{"compound": "MgRhAgIn", "space_group": "F-43m", "method": "r2SCAN meta-GGA", "reflectance (450 nm) [%]": 32, "reflectance (550 nm) [%]": 48, "reflectance (633 nm) [%]": 57, "reflectance (650 nm) [%]": 58}
{"compound": "Ta-Nb-Be compound Ta2NbBe9", "space_group": "R-3m, No. 166", "method": "r2SCAN meta-GGA", "reflectance (450 nm) [%]": 47, "reflectance (550 nm) [%]": 49, "reflectance (633 nm) [%]": 54, "reflectance (650 nm) [%]": 55}
{"compound": "Hf-Mn-Au compound Hf2MnAu", "space_group": "P4/mmm, No. 123", "method": "r2SCAN meta-GGA", "reflectance (450 nm) [%]": 39, "reflectance (550 nm) [%]": 46, "reflectance (633 nm) [%]": 54, "reflectance (650 nm) [%]": 56}
{"compound": "Hf-Zr-Ir-Cu compound HfZrIrCu", "space_group": "F-43m, No. 216", "method": "r2SCAN meta-GGA", "reflectance (450 nm) [%]": 28, "reflectance (550 nm) [%]": 43, "reflectance (633 nm) [%]": 57, "reflectance (650 nm) [%]": 59}
{"compound": "Y-Mg-Rh compound YMg11Rh", "space_group": "C2/m, No. 12", "method": "r2SCAN meta-GGA", "reflectance (450 nm) [%]": 69, "reflectance (550 nm) [%]": 65, "reflectance (633 nm) [%]": 66, "reflectance (650 nm) [%]": 67}
{"compound": "Y-Rh-Ir compound Y5Rh2Ir", "space_group": "Pbam, No. 55", "method": "r2SCAN meta-GGA", "reflectance (450 nm) [%]": 51, "reflectance (550 nm) [%]": 48, "reflectance (633 nm) [%]": 48, "reflectance (650 nm) [%]": 50}
{"compound": "Y-Rh-Al compound YRh4Al8", "space_group": "I4/mmm, No. 139", "method": "r2SCAN meta-GGA", "reflectance (450 nm) [%]": 40, "reflectance (550 nm) [%]": 52, "reflectance (633 nm) [%]": 62, "reflectance (650 nm) [%]": 63}
{"compound": "V3Ge", "space_group": "P4/mmm", "method": "r2SCAN meta-GGA", "reflectance (450 nm) [%]": 55, "reflectance (550 nm) [%]": 59, "reflectance (633 nm) [%]": 59, "reflectance (650 nm) [%]": 59}
{"compound": "Ti2NiGa3", "space_group": "Pmm2", "method": "r2SCAN meta-GGA", "reflectance (450 nm) [%]": 47, "reflectance (550 nm) [%]": 46, "reflectance (633 nm) [%]": 48, "reflectance (650 nm) [%]": 49}
{"compound": "Ba-Mg-Zn-Al compound BaMg2Zn4Al", "space_group": "R-3m, No. 166", "method": "r2SCAN meta-GGA", "reflectance (450 nm) [%]": 71, "reflectance (550 nm) [%]": 72, "reflectance (633 nm) [%]": 70, "reflectance (650 nm) [%]": 70}
{"compound": "Mg-Au-Sn compound Mg2AuSn", "space_group": "P4/mmm, No. 123", "method": "r2SCAN meta-GGA", "reflectance (450 nm) [%]": 74, "reflectance (550 nm) [%]": 75, "reflectance (633 nm) [%]": 84, "reflectance (650 nm) [%]": 85}
{"compound": "Ca-Ni-Sn compound CaNi3Sn2", "space_group": "P63/mmc, No. 194", "method": "r2SCAN meta-GGA", "reflectance (450 nm) [%]": 39, "reflectance (550 nm) [%]": 46, "reflectance (633 nm) [%]": 52, "reflectance (650 nm) [%]": 54}
{"compound": "scandium iridium boride ScIr3B", "space_group": "Pm-3m, No. 221", "method": "r2SCAN meta-GGA", "reflectance (450 nm) [%]": 54, "reflectance (550 nm) [%]": 47, "reflectance (633 nm) [%]": 41, "reflectance (650 nm) [%]": 40}
{"compound": "La4BiSb2Se", "space_group": "P2/m, No. 10", "method": "r2SCAN+rVV10", "reflectance (450 nm) [%]": 35, "reflectance (550 nm) [%]": 34, "reflectance (633 nm) [%]": 35, "reflectance (650 nm) [%]": 35}
{"compound": "zirconium gallium aluminum carbide Zr4GaAlC2", "space_group": "P-6m2, No. 187", "method": "r2SCAN meta-GGA", "reflectance (450 nm) [%]": 47, "reflectance (550 nm) [%]": 42, "reflectance (633 nm) [%]": 48, "reflectance (650 nm) [%]": 49}
{"compound": "Mo-Al compound MoAl2", "space_group": "Cmcm, No. 63", "method": "r2SCAN meta-GGA", "reflectance (450 nm) [%]": 50, "reflectance (550 nm) [%]": 46, "reflectance (633 nm) [%]": 43, "reflectance (650 nm) [%]": 43}